{"formula": "cubic perovskite BaNbO3", "xc": "PBE", "density [g/cm³]": 6.576, "mean distance to the nearest neighbour [Å]": 2.234, "lattice constant a [Å]": 4.126, "mean distance from the Ba site to its 12 nearest neighbours [Å]": 2.918, "measured": "a = 4.093 Å (perovskite, second of two samples, powder diffraction)"}
{"formula": "IrNiGe", "sg": "Pmn21", "xc": "PBEsol", "density [g/cm³]": 13.74, "mean distance to the nearest neighbour [Å]": 2.430, "lattice constant a [Å]": 3.934, "lattice constant b [Å]": 5.318, "lattice constant c [Å]": 7.475, "mean distance from the Ir site to its first shell of neighbours [Å]": 2.651}
{"formula": "ZrSiC2", "sg": "P3m1", "xc": "PBEsol", "density [g/cm³]": 4.518, "mean distance to the nearest neighbour [Å]": 1.988, "lattice constant a [Å]": 3.300, "lattice constant c [Å]": 11.17, "mean distance from the Zr site to its 4 nearest neighbours [Å]": 2.136}
{"formula": "bismuth phosphide", "sg": "R3m", "xc": "PBEsol", "density [g/cm³]": 8.058, "mean distance to the nearest neighbour [Å]": 2.746, "lattice constant a [Å]": 4.064, "lattice constant c [Å]": 10.37, "mean distance from the P site to its 6 nearest neighbours [Å]": 2.924}
{"formula": "Pb3ZnO4", "sg": "P4/mmm", "xc": "rVV10", "density [g/cm³]": 8.882, "mean distance to the nearest neighbour [Å]": 2.221, "lattice constant a [Å]": 3.591, "lattice constant c [Å]": 10.89, "mean distance from the Zn site to its 2 nearest neighbours [Å]": 1.930}
{"formula": "ZrIr", "sg": "Pm-3m", "xc": "r2SCAN", "density [g/cm³]": 13.13, "mean distance to the nearest neighbour [Å]": 2.855, "lattice constant a [Å]": 3.297, "mean distance from the Zr site to its 8 nearest neighbours [Å]": 2.855, "measured": "a = 3.318 Å (B2)"}
{"formula": "MnCo", "sg": "Pm-3m", "xc": "PBE", "density [g/cm³]": 8.147, "mean distance to the nearest neighbour [Å]": 2.470, "lattice constant a [Å]": 2.852, "mean distance from the Mn site to its 8 nearest neighbours [Å]": 2.470}
{"formula": "Sr2BiNbO6", "sg": "Pmm2", "xc": "PBEsol", "density [g/cm³]": 5.718, "mean distance to the nearest neighbour [Å]": 2.084, "lattice constant a [Å]": 3.977, "lattice constant b [Å]": 7.820, "lattice constant c [Å]": 5.352, "mean distance from the Sr site to its 8 nearest neighbours [Å]": 2.758}
{"formula": "V3Fe3Co2", "sg": "P-4m2", "xc": "PBEsol", "density [g/cm³]": 8.006, "mean distance to the nearest neighbour [Å]": 2.432, "lattice constant a [Å]": 4.014, "lattice constant c [Å]": 5.642, "mean distance from the V site to its 8 nearest neighbours [Å]": 2.456}
{"formula": "PdCo3Si4", "sg": "R3", "xc": "PBE", "density [g/cm³]": 7.005, "mean distance to the nearest neighbour [Å]": 2.349, "lattice constant a [Å]": 6.389, "lattice constant c [Å]": 7.957, "mean distance from the Pd site to its 13 nearest neighbours [Å]": 2.624}
{"formula": "aluminum tantalate", "sg": "P-4m2", "xc": "r2SCAN", "density [g/cm³]": 7.667, "mean distance to the nearest neighbour [Å]": 1.901, "lattice constant a [Å]": 3.382, "lattice constant c [Å]": 5.150, "mean distance from the Al site to its 4 nearest neighbours [Å]": 1.902, "measured": "AlTaO4 (alumotantite, Pbcn): density 7.47 g/cm³"}
{"formula": "Zr2VN3", "sg": "Immm", "xc": "PBEsol", "density [g/cm³]": 7.012, "mean distance to the nearest neighbour [Å]": 2.176, "lattice constant a [Å]": 3.130, "lattice constant b [Å]": 4.464, "lattice constant c [Å]": 9.338, "mean distance from the V site to its 6 nearest neighbours [Å]": 2.184}
{"formula": "Al4GaN5", "sg": "R3m", "xc": "PBEsol", "density [g/cm³]": 3.858, "mean distance to the nearest neighbour [Å]": 1.898, "lattice constant a [Å]": 3.113, "lattice constant c [Å]": 38.12, "mean distance from the Al site to its 4 nearest neighbours [Å]": 1.900}
{"formula": "calcium pyroniobate", "sg": "Fd-3m", "case": "biaxially strained by -0.5% in the (110) plane", "xc": "PBEsol", "density [g/cm³]": 4.491, "mean distance to the nearest neighbour [Å]": 2.042, "shortest distance from Ca to its first shell of neighbours [Å]": 2.244, "longest distance from Ca to its first shell of neighbours [Å]": 2.250, "strain normal to the (110) plane [%]": 0.298, "measured": "unstrained Ca2Nb2O7 (P21): density 4.39 g/cm³"}
{"formula": "cubic perovskite strontium titanate", "case": "biaxially strained by +1.5% in the (001) plane", "xc": "PBEsol", "density [g/cm³]": 5.044, "mean distance to the nearest neighbour [Å]": 2.116, "shortest distance from Ti to its first shell of neighbours [Å]": 1.931, "longest distance from Ti to its first shell of neighbours [Å]": 1.977, "strain normal to the (001) plane [%]": -0.845, "measured": "unstrained SrTiO3 (Pm-3m): density 5.13 g/cm³ (synthetic)"}
{"formula": "tungsten ditelluride", "sg": "R3m", "xc": "rVV10", "density [g/cm³]": 9.016, "mean distance to the nearest neighbour [Å]": 2.774, "lattice constant a [Å]": 3.610, "lattice constant c [Å]": 21.49, "mean distance from the W site to its 6 nearest neighbours [Å]": 2.775, "measured": "WTe2 (Pmn21): density 9.4 g/cm³"}
{"formula": "cadmium hafnate", "sg": "Pnma", "xc": "PBEsol", "density [g/cm³]": 9.110, "lattice constant a [Å]": 5.650, "lattice constant c [Å]": 5.489}
{"formula": "Al3NSb2", "sg": "Immm", "xc": "rev-vdW-DF2", "density [g/cm³]": 4.842, "mean distance to the nearest neighbour [Å]": 2.333, "lattice constant a [Å]": 3.014, "lattice constant b [Å]": 4.783, "lattice constant c [Å]": 16.10, "mean distance from the Al site to its 2 nearest neighbours [Å]": 2.151}
{"formula": "B5AlN6", "sg": "P3m1", "xc": "PBEsol", "density [g/cm³]": 3.461, "mean distance to the nearest neighbour [Å]": 1.575, "lattice constant a [Å]": 2.637, "lattice constant c [Å]": 13.15, "mean distance from the B site to its 4 nearest neighbours [Å]": 1.598}
{"formula": "Pb2SeTe", "sg": "P3m1", "xc": "PBE", "density [g/cm³]": 6.306, "mean distance to the nearest neighbour [Å]": 3.019, "lattice constant a [Å]": 5.363, "lattice constant c [Å]": 6.564, "mean distance from the Pb site to its 4 nearest neighbours [Å]": 3.090}
{"formula": "NaSbP2", "sg": "Fd-3m", "xc": "PBE", "density [g/cm³]": 1.829, "mean distance to the nearest neighbour [Å]": 3.046, "lattice constant a [Å]": 11.45, "mean distance from the Na site to its 20 nearest neighbours [Å]": 4.831}
{"formula": "Ge2Sc2Te5", "sg": "P-3m1", "case": "ordered P-3m1 structure with 0% unlike-atom pairs", "xc": "rev-vdW-DF2", "density [g/cm³]": 5.854, "mean distance to the nearest neighbour [Å]": 2.873, "lattice constant a [Å]": 4.098, "lattice constant c [Å]": 34.06}
{"formula": "CaPbSn2O6", "sg": "P4/mmm", "xc": "PBEsol", "density [g/cm³]": 7.264, "mean distance to the nearest neighbour [Å]": 2.184, "lattice constant a [Å]": 4.048, "lattice constant c [Å]": 8.100, "mean distance from the Sn site to its 6 nearest neighbours [Å]": 2.025}
{"formula": "Li2SbNbO6", "sg": "R-3", "xc": "PBEsol", "density [g/cm³]": 5.130, "mean distance to the nearest neighbour [Å]": 1.969, "lattice constant a [Å]": 5.148, "lattice constant c [Å]": 13.73, "mean distance from the Sb site to its 6 nearest neighbours [Å]": 1.987}
{"formula": "Ga2TeSe", "sg": "P-3m1", "case": "ordered P-3m1 structure with 15% unlike-atom pairs", "xc": "PBE+D3(BJ)", "density [g/cm³]": 5.268, "mean distance to the nearest neighbour [Å]": 2.517, "lattice constant a [Å]": 3.935, "lattice constant c [Å]": 32.55}
{"formula": "IrCo", "sg": "R-3m", "xc": "PBE", "remark": "not the ground state", "density [g/cm³]": 16.12, "mean distance to the nearest neighbour [Å]": 2.605, "lattice constant a [Å]": 2.666, "lattice constant c [Å]": 12.61, "mean distance from the Ir site to its 12 nearest neighbours [Å]": 2.635}
{"formula": "FeRhPdAl", "sg": "Pmmm", "xc": "PBEsol", "remark": "not the ground state", "density [g/cm³]": 9.077, "mean distance to the nearest neighbour [Å]": 2.581, "lattice constant a [Å]": 2.909, "lattice constant b [Å]": 4.265, "lattice constant c [Å]": 4.307, "mean distance from the Pd site to its 12 nearest neighbours [Å]": 2.717}
{"formula": "HfWO5", "sg": "Pc", "xc": "PBE", "density [g/cm³]": 7.388, "mean distance to the nearest neighbour [Å]": 1.892, "lattice constant a [Å]": 3.890, "lattice constant b [Å]": 3.893, "lattice constant c [Å]": 13.34, "β of the conventional cell [°]": 100.2}
{"formula": "Sr2HfTiO6", "sg": "P4/mmm", "case": "ordered P4/mmm structure with 67% unlike-atom pairs", "xc": "PBE", "density [g/cm³]": 6.255, "mean distance to the nearest neighbour [Å]": 2.161}
{"formula": "ZnBi2TiO6", "sg": "R3", "xc": "PBEsol", "density [g/cm³]": 8.289, "mean distance to the nearest neighbour [Å]": 2.017, "lattice constant a [Å]": 5.596, "lattice constant c [Å]": 13.90, "mean distance from the Ti site to its 6 nearest neighbours [Å]": 1.987}
{"formula": "MgCu2ZrO4", "sg": "P-6m2", "xc": "PBE", "density [g/cm³]": 5.077, "mean distance to the nearest neighbour [Å]": 2.074, "lattice constant a [Å]": 3.672, "lattice constant c [Å]": 8.589, "mean distance from the Zr site to its 5 nearest neighbours [Å]": 2.107}
{"formula": "copper scandium oxide", "sg": "Fm-3m", "case": "external pressure of 8 GPa", "xc": "r2SCAN+D3(BJ)", "density [g/cm³]": 6.414, "mean distance to the nearest neighbour [Å]": 2.277, "mean distance from the Sc site to its 4 nearest neighbours [Å]": 2.277}